Formula	Space group	Case	Method	Remark	Result
Cd2 Hg1 O4 Zn1	No. 156	(112̄0) surface, film 6.9 angstroms in thickness	SevenNet-0 (machine-learned potential)	-	surface energy per unit area 0.43 J m-2
Bi1 Sb1 Sn1 Te4	No. 11	free-standing 2D crystal, 2-layer slab	DFT-PBE	-	conduction band minimum below the vacuum level 4.34 eV
wurtzite MgTe	P63mc	(10-10) surface, 4.0 Å film	r²SCAN+D3(BJ)	doubtful: it includes the strain energy of another functional's geometry	surface energy per unit area 0.38 J m-2
Ga2 N5 Sc3	No. 139	(110) surface, film 4.4 angstroms in thickness	DFT-PBE	-	ionization potential (IP) 3.63 eV
C1 Hf2 N2 Zr1	No. 6	-	PET-OMat-S (machine-learned potential)	-	bulk modulus B0 240 GPa
SiSSe	P1	P substituting for Se (site 1 of 4), 8.33% P	DFT-PBEsol	-	total magnetic moment per cell 1 Bohr magnetons; maximum atom-resolved spin moment 0.299 Bohr magnetons
C1 N4 Nb5	No. 87	neutral O interstitial (Oᵢ), 30-atom supercell, elemental reference states	DFT-r2SCAN	doubtful: it includes the strain energy of another functional's geometry	formation energy 1.64 eV
Cd4 Mg2 S3 Se3	No. 164	-	r²SCAN+D3(BJ)	doubtful: the average over energy may be far from the value at the Fermi level itself, and can even change the other way	electronic DOS in a window of about ±0.4 eV centered on the Fermi energy 0.034 states/eV per atom
C1 Hf1 Ti1	No. 65	substitutional Ag impurity at the Ti site (AgTi), substitution level 1/8	DFT-PBEsol	-	electronic DOS in a window of about ±0.4 eV centered on the Fermi energy 0.592 states/eV per atom
alpha-quartz GeO2	P3221	(0001) surface, 9.6 Å film	HSE06@PBE	-	conduction band minimum below the vacuum level 4.35 eV
C3 Ge1 Si3 Sn1	No. 156	neutral Cu interstitial (Cuᵢ), 32-atom supercell, elemental reference states	PBE+D3(BJ)	doubtful: it includes the strain energy of another functional's geometry	formation energy 1.23 eV
B6 Ca1	No. 221	(110) surface, film 8.8 angstroms in thickness	rSCAN	doubtful: it includes the strain energy of another functional's geometry	surface energy per unit area 3.14 J m-2